Calculated properties

[a mean-field microkinetic model on optB88-vdW//rev-vdW-DF2 (worse than guessing on published processes)] thermal ALD of rhodium on Rh(111) with Rh(N,N'-dimethylacetamidinate)(CO)2 followed by H2O2, doses: 10 Pa for 2 s then 100 Pa for 10 s, with 5 s purges, Me-amd: N,N'-dimethylacetamidinate (remark: this model missed its lab check; depends on steps whose barriers are unknown; the model has no sink for the precursor's carbon, so any that stays limits growth; no growth of Rh, with solid C favoured; that may be false, as this functional puts deposition too far uphill): net Rh growth per cycle (100 °C) = 0.0057 atoms/nm²
[a mean-field microkinetic model on optB88-vdW//rev-vdW-DF2 (worse than guessing on published processes)] thermal ALD of RhSi on Si-terminated MnP-type RhSi(011) (axes b < a < c) from [RhCl(PF3)2]2, then SiHCl3, then H2, doses: 10 Pa for 2 s then 100 Pa for 10 s then 100 Pa for 10 s, with 5 s purges (remark: this model missed its lab check; growth from the precursor alone may be false; some by-products' volatility is assumed; saturation is unsure, as dense layers rebuild the surface; no growth of RhSi, with solid Rh2P favoured; that may be false, as this functional puts deposition too far uphill): net Rh growth per cycle (100 °C) = 0.00 atoms/nm², net Si growth per cycle (100 °C) = 0.00 atoms/nm²